1. zincblende GaN with 2.08% of the cations replaced by Be and 2.08% of the anions by O, stress-free, one quasi-random Ga47BeN47O cell: HSE06 on r2SCAN+rVV10 geometries (remark: this method missed its lab check) theoretical VBM–CBM gap (counting any defect levels) 3.09 eV
2. β-Si$_3$N$_4$ in P6$_3$/m, O$_{\mathrm{N}}$, charge -2, spin 1/2, on the N site with 3 Si at a mean 1.74 Å, about C1 symmetry, nucleus: O with 2 Si at 1.65 to 1.68 Å, part of the defect, 1.65 Å from the atom with the most spin: HSE06 (remark: this charge is never the stable one) isotropic ¹⁷O HFCC -6.45 MHz, b(¹⁷O) in A∥ = a + 2b -7.94 MHz, electric quadrupole interaction constant eQV_zz/h of O-17 -2.83 MHz, EFG asymmetry (V$_{xx}$ − V$_{yy}$)/V$_{zz}$ 0.58, site spin magnetisation (Voronoi-cell integration) 0.051 electrons, l = 0 projected spin population in the atom's PAW sphere 0.001 electrons
3. cyclo[C(CHCH$_2$)CHCHCHCH]* + O* → cyclo[C(CHCH)CHCHCHCH]* + OH* on Ir(211): rev-vdW-DF2 (remark: not checked against measurements) ΔE$_{rxn}$ (species adsorbed separately) 0.37 eV
4. wurtzite AlN, As$_{\mathrm{Al}}$, charge +1, spin 1/2, about Cs symmetry, nucleus: Al with 4 N at 1.88 to 1.90 Å, 7.71 Å from the atom with the most spin, mean of 2 alike: HSE06 (remark: this charge is never the stable one) ²⁷Al C$_Q$ 1.76 MHz, EFG asymmetry (V$_{xx}$ − V$_{yy}$)/V$_{zz}$ 0.74, site spin magnetisation (Voronoi-cell integration) 0.002 electrons, l = 0 projected spin population in the atom's PAW sphere 0.001 electrons, N$_p$↑ − N$_p$↓ in the atom's PAW sphere 0.001 electrons
5. surface reaction CH$_3$C(CH)OH(ads) + O(ads) → CH$_3$C(C)OH(ads) + OH(ads) on Ru(0001): rev-vdW-DF2 (remark: not checked against measurements) ΔE$_{rxn}$ (species adsorbed separately) 0.27 eV
6. Pca2₁ ZrO$_2$ with 6.25% Sc on cation sites, compensated by vacancies on 1.56% of O sites, clamped to the polar phase's (111) plane at +2% biaxial strain, in its own lowest orientation, one quasi-random Zr30Sc2O63 cell: HSE06 on r2SCAN+rVV10 geometries (remark: not checked against measurements) HOMO energy relative to the polar Pca2_1 film, anion-aligned 0.00 eV, conduction-band-minimum shift from the polar Pca21 film's value, anion-aligned 0.00 eV
7. In-Zn-O in the amorphous phase (In:Zn at. ratio 1:3), H atom (neighbours Zn at 1.76 Å (which has 4 O), Zn at 1.80 Å (4 O); nearest O at 2.29 and 2.41 Å) with the most spin in its sphere at interstitial H (charge 0; as H on metal; nearest metals Zn at 1.8 Å, Zn at 1.8 Å, Zn at 2.4 Å, Zn at 3.0 Å and Zn at 3.1 Å): HSE06 on r2SCAN geometries (remark: a learned potential made the glass; the structure isn't a minimum in HSE06; this form is never the stable one in HSE06) site-projected s spin magnetisation (PAW sphere) 0.212 electrons
8. hydroxylated m-HfO$_2$($\bar{1}$11) (2.3 terminal OH and 2.3 μ-OH per nm²), band of the antisymmetric W-F stretch of F bonded to W (one mode per cell) at the reacting site after the step O-H* + WF6 → O-WF5* + HF, 1.3 nm² cell: r2SCAN+rVV10 (remark: not checked against measurements; the product may have lower forms) surface-normal component of the infrared intensity per cell 0.2 km/mol
9. amorphous Ta2O5 with 4.7 OH per nm², reaction SiMe2(NMe2)2 → SiMe2(NMe2)* + NMe2* (SiMe2(NMe2)2 = bis(dimethylamino)dimethylsilane), 1.27 nm² cell, gas at 10 Pa: transition-state theory on r2SCAN+rVV10 (remark: this method missed its lab check on sticking probabilities; one patch of a glass that a learned potential made; the product can fall back, so it assumes a further step that takes 1 s; the slab has a lower form; with estimated vibrations) log₁₀ of the net reaction rate per surface site (s⁻¹) at 150 °C, side reactions ignored 1.0, log₁₀ of the net reaction rate per surface site (s⁻¹) at 250 °C, side reactions ignored -1.5, log₁₀ of the net reaction rate per surface site (s⁻¹) at 350 °C, side reactions ignored -3.6, log₁₀ of the net reaction rate per surface site (s⁻¹) at 450 °C, side reactions ignored -5.1
10. In-Zn-O in the amorphous phase (In:Zn at. ratio 1:1), In atom (bonded to 6 O; 2.90 Å from the defect) at interstitial H (charge -1; as H on metal; nearest metals In at 1.8 Å, In at 2.0 Å, In at 2.9 Å, In at 2.9 Å and In at 3.0 Å): r²SCAN (remark: such values missed their lab check, which had only other elements; a learned potential made the glass; usually not the lowest form at this charge) ¹¹⁵In quadrupole coupling C_Q (eQV_zz/h) 116 MHz, electric-field-gradient (EFG) asymmetry η 0.82
11. gaseous Ga(iPr)Cl2: PBE0-D3(BJ) coordination bond length Ga-C, central atom to ligand 1.958 Å, coordination bond length Ga-Cl, central atom to ligand 2.137 Å, intrinsic atomic orbital charge on the central Ga 0.82 e, net Bader charge on the Ga center 1.45 e
12. BN(CH$_3$)$_2$/Mo(110) adsorption system: r2SCAN+rVV10//rev-vdW-DF2 (remark: the same calculation in rev-vdW-DF2 missed its lab check) ΔE$_f$ [BH$_3$(g)/NH$_3$(g)/CH$_4$(g)/H$_2$(g) reference] -0.80 eV
13. gaseous Ru(C2H4)(CO), name: carbonyl(ethylene)ruthenium: B2GP-PLYP-D3(BJ)//ωB97X-D3(BJ) (remark: not checked against measurements; spin-contaminated) vertical detachment energy of the anion 1.71 eV
14. amorphous indium gallium zinc oxide with an atomic ratio of In:Ga:Zn = 2:1:2, 28 In atoms, defect-free, quenched sample 3: r²SCAN (remark: not checked against measurements; a learned potential made the glass) mean initial-state ΔE$_B$(In 1s) for the 13 sites with In–O coordination number 5 (zero at the mean of all In sites) 0.08 eV, mean initial-state ΔE$_B$(In 1s) for the 15 sites with In–O coordination number 6 (zero at the mean of all In sites) -0.07 eV
15. gas-phase dissociation Si(NH2)(NMe2)3⁺ → Si(NMe2)3⁺ + NH2: ωB97M-V//ωB97X-D3(BJ) (remark: not checked against measurements) dissociation energy at 0 K 2.37 eV
16. substitutional defect Nb_Mo in an unsupported 2H-MoS$_2$ sheet one monolayer thick: dielectric-dependent range-separated hybrid r2SCAN favored charge state with the Fermi energy at the gap centre -1 e, maximum stable defect charge q$_{max}$ 1 e, most negative stable charge state -1 e
17. V_O with added N near the a-Al$_2$O$_3$/a-InGa$_3$Zn$_2$O$_8$ interface, 1.2 Å into the amorphous Al2O3 from interface 1: r²SCAN (remark: one site in one model; a nearby site is lower; a lower state of another sort isn't counted; includes a wider rearrangement of the stack; a lower structure may be missing; not checked against measurements) N binding energy with E$_F$ at the valence band edge of a-InGa$_3$Zn$_2$O$_8$ (free-atom reference, positive = bound) 1.81 eV, E$_b$(N) at E$_F$ = midgap of a-InGa$_3$Zn$_2$O$_8$ (vs. free N atom, E$_b$ > 0 means bound) 2.66 eV, nitrogen binding energy (positive when bound, relative to the free atom) for E$_F$ at the bottom of the conduction band of amorphous InGa$_3$Zn$_2$O$_8$ 4.91 eV
18. SiOCN glass (H atomic fraction 11%, model stoichiometry Si$_{40}$O$_{40}$N$_{18}$C$_{10}$H$_{14}$), reaction Si-C + HF → Si-F + H-C of one molecule with one Si-C bond, at one 1.88 Å bond picked as typical, with the attacked Si bonded to 2 O, 1 N and 1 C, and the leaving C to 2 H and 2 Si at angles of 106°, 106° and 129° to the bond, before the molecule comes: r2SCAN+rVV10 (remark: the glass is a bond-switching model) atoms-in-molecules (AIM) charge on the Si undergoing attack 3.11 e, atoms-in-molecules (AIM) net charge of the leaving carbon -1.49 e
19. Al3Ti in I4/mmm, Ti vacancy, D022 structure: r²SCAN relaxation volume in a 108-site supercell -2.3 Å^3
20. clean W(110) surface, reaction WOCl4 → WOCl3* + Cl* at a full inhibitor layer of butanethiol (bound by BuSH → C4H9* + S* + ½ H2; 2.7 per nm²), 1.48 nm² cell: r2SCAN+rVV10 (remark: an unconfirmed saddle; the inhibitors move aside, over an unknown barrier) shorter of the two W-Cl distances involved in the reaction at the transition state 2.94 Å, longer reacting W-Cl distance at the transition state 3.33 Å, saddle-point distance d$_{TS}$ between the reacting W atoms 4.12 Å
21. substrate-free (100) film of beta-Ga$_2$O$_3$ (C2/m) made up of 6 cationic layers, indexed on a 12.2 × 3.0 × 5.8 Å cell, 2×1 cell, with 2 HF taken up on each face per 35 Å² cell: r2SCAN+rVV10 (remark: not checked against measurements; sensitive to the arrangement of H) absolute value of the vacuum-level discontinuity across the film 0.01 eV, change in ionization potential relative to the bare film (from the bulk VBM, averaged over both surfaces) 0.30 eV
22. dried amorphous SiO2, with strained, exposed Si and 1.4 free OH per nm², F atom (bonded to Si of the surface) of reacted WF6 (split into F5W (on O) and F (on Si)), coverage 0.69 per nm²: r2SCAN+rVV10 (remark: one small patch, and a learned potential made the glass; the surface is metastable, as it has a lower form; other products may be lower) distance from adsorbate F to the bonded surface Si atom 1.57 Å, vertical distance above the highest heavy atom of the adsorbate-free surface -0.1 Å
23. layered hexagonal ZnO alloyed with Mg (33.3% of the cation sublattice), flat layers imposed, clamped to the wurtzite phase's (0001) plane at 0% biaxial strain, one quasi-random Zn32Mg16O48 cell: PBEsol (remark: not checked against measurements) ΔE vs. wurtzite film 198.7 meV per formula unit
24. amorphous Al2O3 with 7.2 OH per nm², reaction GaCl3 → GaCl2* + Cl*, 1.11 nm² cell, gas at 10 Pa: transition-state theory on r2SCAN+rVV10 (remark: this method missed its lab check on sticking probabilities; a higher saddle may lie on the way; includes a surface proton's move; one patch of a glass that a learned potential made; other bonds change too; the slab has a lower form) log10 of the prefactor of the reaction from the adsorbed state in s⁻¹ at 250 °C 11.8, log10 of the rate constant from the adsorbed state in s⁻¹ at 250 °C 7.6
25. O at the Cu(111)/β-Si$_3$N$_4$(0001) coincidence interface, one solute atom per 0.50 nm², matched at 9:1 surface cells, rotated by 0°, Si3N4 strained by -0.3% and -0.3%: r²SCAN (remark: this method missed its lab check; an idealized interface, with no sites tried inside the Si3N4; the conductor would break within itself first; the fracture surfaces are metastable) change in ideal work of separation per segregant atom, Rice-Wang thermodynamic model, segregant on the Cu fracture surface (negative if embrittling) 0.39 eV, W$_{sep}$(segregated) − W$_{sep}$(clean), solute on the Cu free surface 0.13 J/m²
26. In-Ga-O in the amorphous phase (In:Ga at. ratio 1:1), In atom (bonded to 5 O; 2.92 Å from the defect) at interstitial H (charge -1; as H on metal; nearest metals In at 1.9 Å, In at 2.0 Å, Ga at 2.6 Å, In at 2.9 Å and Ga at 3.4 Å): r²SCAN (remark: such values missed their lab check, which had only other elements; a learned potential made the glass; usually not the lowest form at this charge; includes a lasting rearrangement of the glass) ¹¹⁵In quadrupole coupling C_Q (eQV_zz/h) 339 MHz, electric-field-gradient (EFG) asymmetry η 0.40
27. bare TiN(100) surface, HfCl4 adsorbed on a full inhibitor layer of ethanol (bound by EtOH → C2H5O* + ½ H2; 6.7 per nm²), less one molecule per cell,, 1.78 nm² cell: transition-state theory on optB88-vdW//r2SCAN+rVV10 (remark: not checked against measurements; it binds more strongly between the inhibitors; with estimated vibrations) Arrhenius activation energy of molecular desorption at 250 °C 0.56 eV, log10 k$_{des}$ (k$_{des}$ in s⁻¹) for desorption of the intact molecule at 150 °C 9.7, log10 k$_{des}$ (k$_{des}$ in s⁻¹) for desorption of the intact molecule at 250 °C 11.0, log10 k$_{des}$ (k$_{des}$ in s⁻¹) for desorption of the intact molecule at 350 °C 11.9
28. isolated neutral Ba–Re atom pair, lowest electronic state found, relative to the separate atoms: scalar-relativistic MP2 (remark: not checked against measurements) interaction energy ΔE$_{int}$ at 0.4 Å 8789.7 eV, interaction energy ΔE$_{int}$ at 0.8 Å 828.9 eV, interaction energy ΔE$_{int}$ at 0.9 Å 512.8 eV, interaction energy ΔE$_{int}$ at 1 Å 323.5 eV, interaction energy ΔE$_{int}$ at 1.1 Å 205.3 eV
29. InGaZnO$_4$ (R3m) containing 1.4×10²¹ cm⁻³ of W_In defects (11.1% of In sites), crystal with Ga and Zn in separate layers, periodic array of neutral dopants, at the undoped r2SCAN lattice, site symmetry m, no spin-orbit coupling: TASK on r2SCAN geometries (remark: not checked against measurements; dopant states pin the Fermi level, so the carrier count is an estimate) VBM energy of the doped crystal relative to the pristine VBM, after alignment at the host cores -0.015 eV, remaining spectral weight at the top of the valence band 99 %, percentage contribution of tungsten to the valence band maximum (VBM) 0.1 %, difference in valence band edge energy between spin channels (minority minus majority) 0.002 eV, CBM energy of the doped crystal relative to the pristine CBM, after alignment at the host cores 0.027 eV, Bloch character retained by the conduction band edge 72 %
30. wurtzite-type GaN with indium substituted on 8.33% of the cation sites, stress-free, one quasi-random Ga44In4N48 cell, single domain: HSE06 (remark: not checked against measurements) C11 351 GPa, C12 131 GPa, C13 98 GPa, C33 381 GPa, C44 95 GPa
31. isolated neutral C–Bi atom pair, lowest electronic state found: scalar-relativistic r2SCAN highest occupied molecular orbital energy at a separation of 1.8 Å -6.27 eV, highest occupied molecular orbital energy at a separation of 2 Å -5.93 eV
32. amorphous InGaZnO4, O atom (neighbours Ga at 1.85 Å (which has 4 O), Zn at 2.00 Å (4 O), In at 2.09 Å (6 O), Zn at 2.14 Å (5 O); 2.42 Å from the defect) at interstitial H (charge -1; as H on metal; nearest metals Zn at 1.6 Å, Zn at 1.7 Å, Ga at 2.5 Å, Ga at 2.8 Å and In at 3.5 Å): HSE06 ΔSCF on r2SCAN geometries (remark: not checked against measurements; a learned potential made the glass; usually not the lowest form at this charge; includes a lasting rearrangement of the glass; without the cell's charged background, about 0.2 eV higher per unit of positive charge) oxygen 1s core-level binding energy minus its mean value in the film without defects -0.09 eV